DFT results

Q: What does HSEsol give for Re on Zn's site in wurtzite ZnO (P63mc) (in its lowest form at each charge) (remark: not checked against measurements)?
A: The trap level E_t − E_v (+3/+2) is 1.93 eV, the shift per unit pressure of the (+3/+2) defect level measured from the valence band edge, E_T − E_V is -35 meV/GPa and the pressure coefficient of E_C − ε(+3/+2) is 49 meV/GPa.

Q: What does HSE06 give for the H_i–V_Hf pair in monoclinic hafnium dioxide (μ_tot(q = 0) = 1 μB, μ_tot(q = -1) = 0 μB)?
A: The trap level E_t − E_v (0/−1) is 1.76 eV and the trap depth E_c − E_t (0/−1) is 3.96 eV.